Computed values

At the DD-r2SCAN level, B incorporated on the Si sublattice adjacent to a Si vacancy defect in zincblende Si₀.₅Ge₀.₅ [F4̄3m, #216] (atomically ordered alloy, net magnetization 1 μB/cell (q = 0), 2 μB/cell (q = -1)) (remark: the spin is unsure; such values missed their lab check) shows an emission width at 0 K (electron capture at charge 0) of 0.09 eV and an emission width at 0 K (hole capture at charge -1) of 0.05 eV.

According to binary-encounter-Bethe (BEB) theory on G0W0 levels//ωB97X-D3(BJ), gaseous TeH(NiPr2) (name: (diisopropylamido)hydridotellurium) (remark: this method missed its lab check) has a peak total electron-impact ionization cross section of 26.3 Å².

According to ωB97M-V//ωB97X-D3(BJ), the gas-phase protolysis PtH2(MeCp)(CH3) + H2 → PtH3(MeCp) + CH4 has a Eckart tunneling factor at the highest transition state (100 °C) of 1.8, a Eckart tunneling factor at the highest transition state (200 °C) of 1.4, a Eckart tunneling factor at the highest transition state (300 °C) of 1.3 and a Eckart tunneling factor at the highest transition state (400 °C) of 1.2.

According to PBEsol on rescaled r2SCAN geometries, I trapped at a vacancy of N in Ti2N [P42/mnm] (I next to 8 Ti and 3 N, host Ti displaced off the lattice sites, including the vacancy's formation, I taken from I2 gas, removed N referred to the pure element) (remark: not checked against measurements) has a solution energy (without zero-point energy) of 9.65 eV and a solution energy (with zero-point energy from r2SCAN) of 9.68 eV.

According to RPBE on rescaled r2SCAN geometries, N trapped at a vacancy in Ta [Im-3m] (vacancies in equilibrium, under 1 bar each of NH3 and H2, if no compound forms) (remark: not checked against measurements; beyond the dilute limit, so only a formal value) has a log10 of the solubility in N atoms per host atom (800 °C) of -1.5.

According to r2SCAN meta-GGA, Nb on Hf's site next to Si on Hf's site in monoclinic HfO2 [P21/c] (charge +1, atom: O with 1 Si at 1.70 Å and 3 Hf at 2.38 to 2.79 Å, 1.7 Å from the defect) has a Bader charge of O (ground state) of -1.51 e and a change in the Bader charge of O (from the perfect crystal) of -0.16 e.

At the HSE06 on r2SCAN geometries level, an O atom (bonded to 2 In and 1 Zn; 2.97 Å from the defect) at an O vacancy (charge +2; the missing O was bonded to 1 In and 3 Zn; nearest metals Zn at 2.5 Å, In at 2.8 Å, Zn at 2.9 Å, Zn at 3.0 Å and Zn at 3.1 Å) in amorphous In-Zn oxide (In:Zn = 1:2) (remark: such values missed their lab check; a learned potential made the glass) shows a quadrupole coupling C_Q of ¹⁷O of 4.14 MHz.

According to r2SCAN meta-GGA, a Ta_Cu substitutional defect at the Σ5 (310)[001] symmetric tilt GB in CuAl₂ (θ) (Cu substitutional site, 1.6 Å off the boundary plane, 1 solute/0.91 nm²) (remark: not checked against measurements; a lower, rearranged form isn't counted) has a segregation energy from a substitutional site in bulk CuAl2 (negative if bound) of -0.64 eV.

According to r2SCAN meta-GGA, an O vacancy defect adjacent to interstitial H in zircon-type hafnium(IV) silicate (charge -2, C1 symmetry, local vibrational mode: the only one) has an isotope shift of the harmonic wavenumber (D in place of the defect's H) of -496.3 cm-1 and a harmonic H/D wavenumber ratio (D in place of the defect's H) of 1.404.

At the HSE06 hybrid DFT level, vanadium incorporated on the Ti sublattice in anatase titanium(IV) oxide (+2 charge state, S = 1/2, symmetry close to C1) (remark: a lower, rearranged state exists) shows a net spin on all the O atoms of 1.07 electrons, a net spin on all the Ti atoms of -0.04 electrons and a net spin on all the V atoms of -0.03 electrons.

At the LDA on rescaled PBEsol geometries level, the ledge along [1̄21̄0] on the (101̄0)-oriented surface of cobalt metal [P6₃/mmc, #194] ((202̄1) vicinal slab, no reconstruction, step height 1 layer, terrace width 7.9 Å, short first interlayer spacing on the terrace, lowest-energy step-edge termination (PBEsol), minimum coordination number 8 at Co) (remark: the same calculation in r2SCAN+rVV10 missed its lab check) shows a step formation energy per period of 337 meV and a step formation energy per length of 138.7 meV/Å.

At the LAK with a full core hole on r2SCAN geometries level, an O atom (neighbours Ga at 1.87 Å (which has 4 O), Ga at 1.88 Å (4 O), Zn at 1.93 Å (4 O); 2.53 Å from the defect) at an O vacancy (charge 0; the missing O was bonded to 2 Ga and 1 Zn; nearest metals Ga at 1.6 Å, Ga at 1.6 Å, Zn at 2.3 Å, Ga at 2.9 Å and Ga at 3.2 Å) in a-Ga-Zn-O (cation ratio Ga:Zn = 5:1) (1 eV broadening, energies calibrated against the measured ZnO peak) (remark: such values missed their lab check; a learned potential made the glass) shows an onset of the O K-edge absorption (where the cross-section reaches 0.25 Mb) of 532.82 eV, a centroid of the O K-edge absorption (over 528 to 548 eV) of 538.72 eV, a peak energy of the O K-edge absorption (1st of 3 peaks) of 534.2 eV, a peak energy of the O K-edge absorption (2nd of 3 peaks) of 537.4 eV and a peak energy of the O K-edge absorption (3rd of 3 peaks) of 545.2 eV.